[transition-state theory on optB88-vdW//r²SCAN+rVV10 (no better than guessing on published processes)] bare TiN(100) versus amorphous SiO₂ with 4.1 OH per nm², initial uptake of ZrCl4 after the inhibitor (dimethylamino)trimethylsilane (100 Pa; a full layer wherever it stays), precursor partial pressure 10 Pa (remark: r2SCAN+rVV10 missed its lab check on sticking probabilities; first steps on ideal surfaces, not a film's selectivity; one patch of a glass that a learned potential made; the slab has a lower form; this approach missed its lab check on selectivity; uptake on SiO2 may be too high; uptake on TiN(100) may be too high): log10 of the uptake rate on TiN(100) over that on SiO2 (150 °C) = 11.9, log10 of the uptake rate on TiN(100) over that on SiO2 (250 °C) = 10.7